At the LDA level, the (11-20) surface of Pb3Sn2S2Se3 (space group R3m) (4.2 Å film) (remark: doubtful: it includes the strain energy of another functional's geometry) shows a γ_surf of 0.3 J/m2. At the r²SCAN+SOC level, the P_{As}^{×} defect in CaNi4AsP2 (space group No. 123) (32-atom simulation cell, with respect to the elemental phases) (remark: doubtful: it includes the strain energy of another functional's geometry) shows a ΔEf of -0.8 eV.